Computed values

1. interstitial B at the Σ3 (111)[1-10] symmetric tilt grain boundary in CsCl-type RhAl, one solute atom per 0.61 nm²: RPBE (remark: not checked against measurements) segregation energy from an interstitial site in bulk RhAl (negative if bound) (most stable site) -3.02 eV